Formula  Space group  Case  Method  Remark  Formation energy [eV]
W3TaSSe7  No. 8  neutral W monovacancy (next to 2 S and 4 Se), 24-atom host supercell, chemical potentials taken from the elemental phases  r2SCAN+SOC  doubtful: it includes the strain energy of another functional's geometry  4.64
Mn2AuN  R-3m  neutral Mn vacancy, 28-atom cell, from the pure elements  MACE-MPA-0 (machine-learned potential)  -  0.98
NbHf4CN4  No. 8  neutral O interstitial defect, 30-atom host supercell, chemical potentials taken from the elemental phases  HSE06 hybrid DFT  doubtful: it includes the strain energy of another functional's geometry  -0.40
In4Al3P7  R3m  neutral Al interstitial, 42-atom cell, from the pure elements  HSE06 hybrid DFT  doubtful: it includes the strain energy of another functional's geometry  3.61
MoW3Ge2Si6  No. 12  neutral W-on-Ge antisite, 36-atom host supercell, chemical potentials taken from the elemental phases  OFR2  doubtful: it includes the strain energy of another functional's geometry  2.68
Zn3Hg3CdTe7  No. 160  neutral Hg-on-Zn antisite (site 3 of 3), 42-atom host supercell, chemical potentials taken from the elemental phases  HSE06 hybrid DFT  -  0.60
Al3Ag2Ni  No. 187  neutral Ni monovacancy, 24-atom host supercell, chemical potentials taken from the elemental phases  r2SCAN meta-GGA  -  1.22
AlTi3C  No. 63  neutral Al monovacancy, 30-atom host supercell, chemical potentials taken from the elemental phases  PET-OMat-S (machine-learned potential)  -  2.59
AgNi2Te3  No. 164  neutral Ag monovacancy, 36-atom host supercell, chemical potentials taken from the elemental phases  r2SCAN meta-GGA  -  0.26
Ba2Au5As3  P-4m2  neutral Au vacancy (site 4 of 4), 30-atom cell, from the pure elements  r2SCAN meta-GGA  -  0.52
Al6AuBa  No. 123  neutral native Al interstitial, 32-atom host supercell, chemical potentials taken from the elemental phases  vdW-DF-cx  doubtful: it includes the strain energy of another functional's geometry  1.17
Y6As5S  No. 12  neutral Y monovacancy (site 1 of 2), 36-atom host supercell, chemical potentials taken from the elemental phases  r2SCAN+rVV10  doubtful: it includes the strain energy of another functional's geometry  5.13
Hf2Zn3In  Fmmm  neutral Zn vacancy (next to 6 Hf, 1 In and 4 Zn), 36-atom cell, from the pure elements  HSE06 hybrid DFT  doubtful: it includes the strain energy of another functional's geometry  1.88
Zn2AgCa2P3  No. 194  neutral P-on-Ag antisite, 48-atom host supercell, chemical potentials taken from the elemental phases  optPBE-vdW  doubtful: it includes the strain energy of another functional's geometry  0.93
scheelite VScO4  -  neutral Sc monovacancy, 24-atom host supercell, chemical potentials taken from the elemental phases  r2SCAN+D3(BJ)  -  15.01
Zn6SeTe5  No. 6  neutral Te monovacancy (site 4 of 5), 24-atom host supercell, chemical potentials taken from the elemental phases  r2SCAN meta-GGA  -  3.64
AlGaRh2Mn2Ti2  No. 115  neutral Al-on-Ga antisite, 32-atom host supercell, chemical potentials taken from the elemental phases  r2SCAN meta-GGA  doubtful: the cells may be in different spin or electronic states, so their differences needn't come from the stated change  -0.68
Al5CuMoW  No. 123  neutral W-on-Mo antisite, 32-atom host supercell, chemical potentials taken from the elemental phases  DFT (PBEsol)  -  0.56
Al9CuMo2  No. 149  neutral Mo monovacancy (next to 12 Al), 36-atom host supercell, chemical potentials taken from the elemental phases  DFT (PBEsol)  -  2.88
InGaS3  P61  neutral S vacancy (site 1 of 3), 30-atom cell, from the pure elements  PET-OMAD-S (machine-learned potential)  -  2.17
tetragonal Rb2TeI6  -  neutral Rb monovacancy, 36-atom host supercell, chemical potentials taken from the elemental phases  DFT-LDA  doubtful: it includes the strain energy of another functional's geometry  4.33
ZnMo3  No. 223  neutral Mo monovacancy, 32-atom host supercell, Mo-rich regime  r2SCAN meta-GGA  -  3.01
Mo2W5Ta5  No. 12  neutral Ta monovacancy (next to 2 Mo, 6 Ta and 6 W), 36-atom host supercell, chemical potentials taken from the elemental phases  rev-vdW-DF2  doubtful: it includes the strain energy of another functional's geometry  4.40
La4As3Se  No. 13  neutral La monovacancy (next to 4 As and 2 Se), 32-atom host supercell, chemical potentials taken from the elemental phases  r2SCAN meta-GGA  -  4.57